unmodified cobalt (0001), ordered monolayer of the amine C6H7N (R-NH2 → RNH2*, R = phenyl), 3.17 molecules per square nanometre, with 1 in the computational cell by r2SCAN+rVV10 on rev-vdW-DF2 geometries (remark: not checked against measurements; uncertain by about 0.2 μB) => change in the ferromagnetic slab's spin moment on coating 0.0 μB per molecule